Simulation summary

crystal & symmetry & theory & result \\
\hline
monoclinic Cu$_{3}$MnSe$_{2}$S$_{2}$ & C2 & r2SCAN & elastic constant (C46) -0.7 GPa \\
hexagonal K$_{4}$Au$_{6}$S$_{5}$ & P-62c & r2SCAN+rVV10 & elastic constant (C11) 37.3 GPa; elastic constant (C12) 21.4 GPa; elastic constant (C13) 22.1 GPa; elastic constant (C33) 37.7 GPa; elastic constant (C44) 12.3 GPa \\
hexagonal tungsten(IV) selenide & P-6m2 & r2SCAN+rVV10 & elastic constant (C11) 201 GPa; elastic constant (C12) 44.1 GPa; elastic constant (C13) 13.6 GPa; elastic constant (C33) 40.9 GPa; elastic constant (C44) 9.1 GPa \\
Mn(N2H5)2(SO4)2 & P-1 & r2SCAN+U+rVV10 & elastic constant (C45) 1.1 GPa; elastic constant (C46) 3.9 GPa; elastic constant (C56) 4.3 GPa \\
Ti5FeCo6 & Immm & r2SCAN & elastic constant (C11) 297 GPa; elastic constant (C12) 110 GPa; elastic constant (C13) 92.8 GPa; elastic constant (C22) 278 GPa; elastic constant (C23) 111 GPa; elastic constant (C33) 299 GPa \\
rhombohedral AgGa$_{6}$Al$_{12}$ & R-3 & r2SCAN & elastic constant (C15) -4.3 GPa \\
tetragonal ZrTiNi$_{2}$Ge$_{4}$ & P4mm & r2SCAN & elastic constant (C11) 225 GPa; elastic constant (C12) 93.0 GPa; elastic constant (C13) 91.8 GPa; elastic constant (C33) 185 GPa; elastic constant (C44) 95.9 GPa; elastic constant (C66) 99.2 GPa \\
orthorhombic SrCuScSe$_{2}$S & Cmcm & r2SCAN & elastic constant (C44) 27.5 GPa; elastic constant (C55) 36.9 GPa; elastic constant (C66) 45.8 GPa \\
BaIn3Bi2 & C2/m & r2SCAN+rVV10 & elastic constant (C46) 3.7 GPa \\
monoclinic HfTaSe$_{4}$ & C2/m & r2SCAN+rVV10 & elastic constant (C44) 50.4 GPa; elastic constant (C55) 32.8 GPa; elastic constant (C66) 18.0 GPa; elastic constant (C15) -8.2 GPa; elastic constant (C25) -3.4 GPa; elastic constant (C35) -32.5 GPa \\
cubic BaMg$_{3}$Pd & Pm-3m & r2SCAN & elastic constant (C11) 80.4 GPa; elastic constant (C12) 18.0 GPa; elastic constant (C44) 14.5 GPa \\
orthorhombic Y$_{2}$ScRhAl$_{3}$Ge$_{2}$ & Amm2 & r2SCAN & elastic constant (C11) 202 GPa; elastic constant (C12) 71.8 GPa; elastic constant (C13) 62.9 GPa; elastic constant (C22) 168 GPa; elastic constant (C23) 54.9 GPa; elastic constant (C33) 188 GPa \\
La3NiIn5 & P-62m & r2SCAN & elastic constant (C11) 95.2 GPa; elastic constant (C12) 42.5 GPa; elastic constant (C13) 42.9 GPa; elastic constant (C33) 97.3 GPa; elastic constant (C44) 52.2 GPa \\
Y3Rh7As4 & C2/m & r2SCAN & elastic constant (C46) 6.3 GPa \\
monoclinic Zr$_{8}$Co$_{2}$Ni & C2/m & r2SCAN & elastic constant (C44) 44.6 GPa; elastic constant (C55) 31.4 GPa; elastic constant (C66) 48.2 GPa; elastic constant (C15) -3.1 GPa; elastic constant (C25) -1.1 GPa; elastic constant (C35) -6.1 GPa \\
orthorhombic YScAu & Pnma & r2SCAN & elastic constant (C11) 115 GPa; elastic constant (C12) 54.8 GPa; elastic constant (C13) 66.1 GPa; elastic constant (C22) 128 GPa; elastic constant (C23) 59.8 GPa; elastic constant (C33) 131 GPa \\